Computed values

Formula & Space group & Case & Method & Remark & Result \\
\hline
CH$_3$OH* → CH$_3$* + OH* on Ir(111) precovered with 13.6 F atoms/nm² & - & surface cell area 1.03 nm² & optB88-vdW//rev-vdW-DF2 & the same calculation in rev-vdW-DF2 missed its lab check on clean surfaces' barriers; only an estimate, as no saddle converged & activation energy (E$_a$) relative to the adsorbed reactant state 1.40 eV; activation energy of the reverse reaction from the separately adsorbed products 0.77 eV; ΔE$_a$,app (covered − clean), with gas-phase reference states -2.05 eV \\
diamond cubic elemental silicon & Fd$\bar{3}$m, #227 & interstitial Zr atom, charge +1, spin 3/2, about Td symmetry, nucleus: Si with 4 Si at 2.35 to 2.36 Å, 5.96 Å from the atom with the most spin, mean of 12 alike & hybrid DFT (HSE06) & the isotropic part lacks core polarization & isotropic part of the ²⁹Si hyperfine tensor -3.51 MHz; ²⁹Si anisotropic HFCC A$_{aniso}$ (A∥ = A$_{iso}$ + 2A_aniso) -0.24 MHz \\
Mo & Im-3m & interstitial H at the 1/2⟨111⟩ 71° mixed dislocation, Burgers vector 1/2⟨111⟩, line along ⟨111⟩, glide plane (110), one defect per 8.1 Å of line & DFT (PBEsol) & - & bulk value of the shortest H bond length 1.82 Å; Löwdin atomic charge on H (bulk) -0.13 e \\
reaction cyclo[C(CH2CH3)(Si)CHCHCHCH]* → (EtCp)* + Si* on Ni/Si-terminated NiSi(010) (axes b < a < c) & - & - & rev-vdW-DF2 & - & d(C–Si) at the transition state for the bond being cleaved 2.71 Å; magnitude of the TS imaginary frequency with the slab atoms held fixed 195 cm-1; Bader charge on the adsorbate in the transition state (net) -0.90 e; ZPE correction to E$_a$,fwd -0.05 eV \\
monoclinic Al$_7$ScN$_8$ & Cm, #8 & interstitial O atom, ordered alloy & DD-RSH-CAM & a lower state may be missing; the carriers may be the host's own; a charge may not be stable; this method missed its lab check & transition level ε(+2/+1) measured from the VBM 0.57 eV; transition level ε(+2/+1) measured down from the CBM 5.44 eV \\
thermal ALD of RuAl on Al-terminated RuAl(100) from Ru(C6H6)(chd), then AlH3(N(CH3)3) & - & doses: 10 Pa for 2 s then 100 Pa for 10 s, with 5 s purges, chd: 1,3-cyclohexadiene & a mean-field microkinetic model on r²SCAN+rVV10//rev-vdW-DF2 (worse than guessing on published processes) & this model missed its lab check; growth from the precursor alone may be false; the model has no sink for the precursor's carbon, so any that stays limits growth; some by-products' volatility is assumed; no growth of RuAl, with solid C favoured; that may be false, as this functional puts deposition too far uphill; not yet steady & net Al atom uptake per ALD cycle at 200 °C 0.035 atoms/nm²; net Ru atom uptake per ALD cycle at 200 °C 0.00 atoms/nm² \\
bare amorphous HfO2 & - & ligand transfer O* + NbF5 → O-NbF4* + F*, which hands F to a top Hf atom (originally bonded to 5 O), 1.19 nm² cell & rev-vdW-DF2//r²SCAN+rVV10 & not checked against measurements; one patch of a glass that a learned potential made & reaction energy with the separated reactants as the zero of energy -2.89 eV \\
the gas-phase dissociative electron attachment e⁻ + ZnH(SiH3) → Zn(SiH3)⁻ + H & - & - & CCSD(T)//ωB97X-D3(BJ) & not checked against measurements & thermochemical threshold E$_{th}$(0 K) 1.94 eV \\
bare TiN(100) & - & C atom (bonded to H and 2 N; C-N 1.32 to 1.34 Å) of intact adsorbed 1,2,4-triazole, coverage 0.86 per nm² & r²SCAN on r²SCAN+rVV10 geometries & - & ground-state q$_{Bader}$(C) 1.08 e \\
Ru(0001) at a terrace loading of 4.0 F/nm² & - & etch step *RuF4 + *F → RuF5(g) (the Ru is an adatom, and takes F from the terrace), 1.01 nm² surface cell & rev-vdW-DF2//r²SCAN+rVV10 & not checked against measurements; the open-shell product is less sure & overall activation energy with desorption included, taken as the largest climb from any state to a later one 4.52 eV \\
CH$_3$CHCH$_2$ on Al-terminated γ-TiAl(110) & - & - & detailed balance with unit sticking on rev-vdW-DF2 & this method missed its lab check on binding energies & base-10 logarithm of the desorption rate constant in s⁻¹ at 200 °C 12.0; base-10 logarithm of the desorption rate constant in s⁻¹ at 300 °C 12.6; base-10 logarithm of the desorption rate constant in s⁻¹ at 400 °C 12.9 \\
beta-trisilicon tetranitride & - & Al atom occupying a Si lattice site, charge 0, spin 1/2, about Cs symmetry, nucleus: Si with 4 N at 1.73 to 1.74 Å, 4.25 Å from the atom with the most spin, mean of 2 alike & PBEsol on HSE06 geometries & the isotropic part lacks core polarization & isotropic part of the ²⁹Si hyperfine tensor 1.73 MHz; ²⁹Si anisotropic HFCC A$_{aniso}$ (A∥ = A$_{iso}$ + 2A_aniso) -0.10 MHz \\